Simulation summary

crystal; system; functional; remark; Fermi level above the 4H-SiC VBM at which charge states +2 and +1 have equal formation energy [eV]
C vacancy near the SiO2/4H-SiC interface on the polar faces (model 3); depth 3.2 Å in 4H-SiC from interface 2, C-face (000-1) 4H-SiC/SiO2, 4-fold Si-coordinated site; HISS; "one site in one model; a metastable level in HSE06; a nearby site is lower; a lower state of another sort isn't counted; the same calculation in HSE06 missed its lab check"; 1.67